{"formula": "iridium", "xc": "HSE12s", "electronic density of states near the Fermi level (within about 0.2 eV) [states/eV per atom]": 0.650, "Fermi velocity averaged over the Fermi surface [10⁵ m/s]": 10.43}
{"formula": "AgBrPbS", "sg": "P4/nmm", "xc": "PBEsol", "electronic density of states near the Fermi level (within about 0.2 eV) [states/eV per atom]": 0.151}